Simulation summary

With DFT-HSE06, we obtain for Zn_Si in beta-silicon nitride (μ_i = μ_i(pure element) for every species) (remark: not checked against measurements) an E_form (E_F at midgap) of 3.21 eV, a most stable charge state with the Fermi level at midgap of -2 e, a charge-state 0 formation energy (E_F at the VB maximum) of 6.78 eV, a charge-state -1 formation energy (E_F at the VB maximum) of 7.48 eV and a charge-state -2 formation energy (E_F at the VB maximum) of 8.97 eV. With RPBE//rev-vdW-DF2, we obtain for the reaction Ru(acac)2(CO)2* + H* → Ru(acac)(CO)2* + Hacac* on Al-terminated RuAl(100) (Hacac: acetylacetone (enol), acac: acetylacetonate) (remark: this method puts whole depositions too far uphill) a Δ_rE for separately adsorbed species of -2.17 eV. Calculations on hydroxylated m-HfO2 (-111) surface, terminal OH density 2.3 nm⁻² and bridging OH density 2.3 nm⁻², following replacement of 4.6 OH nm⁻² by Cl (simulation cell with a 1.31 nm² cross-section parallel to the surface) with r2SCAN+rVV10 yield a mean net atomic charge (Bader) before modification, surface Hf that gains 1 added Cl neighbours of 2.72 e, a mean Bader charge of surface Hf bonded to 1 added Cl, after modification of 2.69 e, a ⟨d(Hf–O)⟩ of the intact back bonds before modification for surface Hf bonded to 1 of the added Cl atoms of 2.165 Å and a d_bb(Hf–O), mean over intact back bonds, after modification, surface Hf bonded to 1 added Cl of 2.139 Å. With RPBE//rev-vdW-DF2, we obtain for the elementary step Si3H8* → SiH3SiH2* + SiH3* on the Ni/Si termination of NiSi(111) in the presence of 2.6 preadsorbed Si atoms/nm² (1.16 nm² of surface per periodic cell) (remark: DFT didn't follow the whole path) a reverse reaction barrier with respect to separately adsorbed products of 2.04 eV, a TS energy vs. gas-phase reactant of 1.36 eV and a coverage-induced shift of the transition-state energy from its clean-surface value, both relative to the gas phase of 0.21 eV. With DFT-HSE06, we obtain for Mg_Si in 4H-silicon carbide [P6_3mc] (ground-state structure at each charge state q) (remark: not checked against measurements) a lowest diagonal component of the elastic dipole tensor in its principal axes, for charge state -1 and a Fermi level at the valence band edge (positive if it swells the crystal) of 6.7 eV, a P_2 (principal elastic dipole components ordered P_1 ≤ P_2 ≤ P_3, positive = expansive), q = -1, E_F = E_VBM of 12.3 eV and a largest principal value of the elastic dipole tensor in charge state -1 with the Fermi level at the VBM (positive for lattice expansion) of 14.8 eV. Calculations on Mo_W in 2H-tungsten diselenide (2H polytype, at the measured lattice, charge 0, atom: Se with 1 Mo at 2.52 Å and 2 W at 2.52 Å, 2.5 Å from the defect) with r2SCAN ΔSCF (remark: such values missed their lab check, which had only other elements) yield a Se 3d core-level shift relative to the perfect crystal of -0.05 eV, an initial-state contribution to the Se 3d core-level shift relative to the perfect crystal of -0.02 eV and a screening contribution to the Se 3d binding-energy shift with respect to the pristine crystal of -0.03 eV. Calculations on dissociative ionization of gaseous ZrHCl2 into ZrCl2 + H⁺ + 2 e⁻ by electron impact with CCSD(T)//ωB97X-D3(BJ) (remark: not checked against measurements) yield a 0 K thermochemical threshold energy of 16.71 eV. Calculations on the reaction B-N + NH3 → B-NH2 + H-N of one molecule with one B-N bond in sp²-bonded amorphous phase of BN (in the pre-reactive complex formed at one typical 1.46 Å bond, where the B to be attacked has 3 N neighbours in the host and the leaving N binds 3 B at 106° and 128° to that bond) with r2SCAN+rVV10 (remark: the glass is a bond-switching model; other bonds change too; the molecule is no longer intact at the start) yield a r(B_attacked–N_leaving) of 3.62 Å, a B–N_mol distance at the attacked B of 1.54 Å, a separation between the incoming molecule's N and the transferred H of 1.02 Å and an interatomic distance between the departing N and the migrating H of 2.96 Å. With DFT (LDA), we obtain for a parallel-stacked heterobilayer of ZrSe2 on GaSe sliding from the AbbA BcA to the AbbA CaB configuration (registry given bottom first, anions in caps, strained to a shared lattice constant a) (remark: not checked against measurements; the LDA lacks long-range dispersion) an interlayer binding energy (in AbbA BcA stacking) of 11.98 meV/Å². Calculations on an O atom (bonded to 3 Ga at 1.84 to 1.95 Å) in In-Ga-O in the amorphous phase (In:Ga at. ratio 1:2) (melt-quench model no. 1, without defects) with HSE06 on r2SCAN geometries (remark: such values missed their lab check; a learned potential made the glass) yield an electric quadrupole coupling constant C_Q of the O-17 nucleus of 6.77 MHz. With PBE0-D3(BJ), we obtain for the gas-phase reaction [InMe2(NMe2)]2 → 2 InMe2(NMe2) (remark: not checked against measurements) a dissociation enthalpy at 298 K of 193.8 kJ mol⁻¹ and a reaction entropy ΔS_r (298 K, 1 bar) of 211 J/(mol K). With RPBE//rev-vdW-DF2, we obtain for the reaction Ti(cyclo[CCHCHCHCH])(Cp)* → Ti(Cp)* + cyclo[CCHCHCHCH]* on Al-terminated Al3Ti(110) a forward barrier E_a,fwd, referenced to the adsorbed reactant of 0.47 eV.